neutral N atom interacting with a neutral Nb atom in vacuum, lowest electronic state found, head-on collision, by centre-of-mass energy by scalar-relativistic MP2 (remark: not checked against measurements; less sure, as one determinant describes the pair poorly) → distance of closest approach (at 100 eV) 0.820 Å
an isolated pair of neutral Be and Te atoms, lowest electronic state found, head-on collision, by centre-of-mass energy by scalar-relativistic r2SCAN (remark: not checked against measurements) → distance of closest approach (at 1 eV) 1.606 Å, distance of closest approach (at 3 eV) 1.522 Å, distance of closest approach (at 10 eV) 1.345 Å, distance of closest approach (at 30 eV) 1.099 Å, distance of closest approach (at 100 eV) 0.811 Å, distance of closest approach (at 300 eV) 0.588 Å
an isolated pair of neutral Cu and Bi atoms, lowest electronic state found, head-on collision, by centre-of-mass energy by scalar-relativistic PBE0 (remark: not checked against measurements) → distance of closest approach (at 300 eV) 0.915 Å, distance of closest approach (at 1000 eV) 0.675 Å, distance of closest approach (at 3000 eV) 0.4972 Å
neutral Kr atom interacting with a neutral Ba atom in vacuum, lowest electronic state found, head-on collision, by centre-of-mass energy by scalar-relativistic PBE0 (remark: not checked against measurements) → distance of closest approach (at 1000 eV) 0.697 Å, distance of closest approach (at 3000 eV) 0.4901 Å
neutral Cl atom interacting with a neutral Ta atom in vacuum, lowest electronic state found, head-on collision, by centre-of-mass energy by scalar-relativistic LDA (remark: not checked against measurements) → distance of closest approach (at 300 eV) 0.818 Å, distance of closest approach (at 1000 eV) 0.584 Å, distance of closest approach (at 3000 eV) 0.4149 Å
an isolated pair of neutral N and Ta atoms, lowest electronic state found, head-on collision, by centre-of-mass energy by scalar-relativistic MP2 (remark: not checked against measurements; less sure, as one determinant describes the pair poorly) → distance of closest approach (at 300 eV) 0.657 Å
neutral Na atom interacting with a neutral Tc atom in vacuum, lowest electronic state found, head-on collision, by centre-of-mass energy by scalar-relativistic r2SCAN (remark: not checked against measurements; r2SCAN's free Tc atom has a configuration that isn't the lowest in CCSD(T)) → distance of closest approach (at 1 eV) 2.041 Å, distance of closest approach (at 3 eV) 1.831 Å, distance of closest approach (at 10 eV) 1.522 Å, distance of closest approach (at 30 eV) 1.251 Å, distance of closest approach (at 100 eV) 0.955 Å, distance of closest approach (at 300 eV) 0.703 Å
isolated neutral Rh–Rh atom pair, lowest electronic state found, head-on collision, by centre-of-mass energy by scalar-relativistic Hartree-Fock (remark: not checked against measurements) → distance of closest approach (at 3000 eV) 0.4948 Å
neutral B atom interacting with a neutral Br atom in vacuum, lowest electronic state found, head-on collision, by centre-of-mass energy by scalar-relativistic PBE0 (remark: not checked against measurements) → distance of closest approach (at 1000 eV) 0.3587 Å, distance of closest approach (at 3000 eV) 0.2143 Å
neutral H atom interacting with a neutral Ba atom in vacuum, lowest electronic state found, head-on collision, by centre-of-mass energy by scalar-relativistic ωB97M-V (remark: not checked against measurements) → distance of closest approach (at 1 eV) 1.486 Å, distance of closest approach (at 3 eV) 1.350 Å, distance of closest approach (at 10 eV) 1.105 Å, distance of closest approach (at 30 eV) 0.850 Å, distance of closest approach (at 100 eV) 0.584 Å, distance of closest approach (at 300 eV) 0.3748 Å
neutral Zn atom interacting with a neutral Te atom in vacuum, lowest electronic state found, head-on collision, by centre-of-mass energy by scalar-relativistic Hartree-Fock (remark: not checked against measurements) → distance of closest approach (at 1000 eV) 0.641 Å, distance of closest approach (at 3000 eV) 0.4592 Å
neutral Rh atom interacting with a neutral Pt atom in vacuum, lowest electronic state found, head-on collision, by centre-of-mass energy by scalar-relativistic CCSD(T) (remark: not checked against measurements; lacks spin-orbit coupling, which matters here) → distance of closest approach (at 1 eV) 1.843 Å, distance of closest approach (at 3 eV) 1.773 Å, distance of closest approach (at 10 eV) 1.630 Å, distance of closest approach (at 30 eV) 1.440 Å, distance of closest approach (at 100 eV) 1.194 Å